Bi5MgLa3 in P6_3/mcm by r²SCAN+rVV10 => rms displacement along one axis at 298 K (La) 0.111 Å, rms displacement along one axis at 298 K (Mg) 0.132 Å, rms displacement along one axis at 298 K (Bi) 0.112 Å
CeNF in P4/nmm by r²SCAN (remark: without LO-TO splitting) => top optical phonon 573 cm-1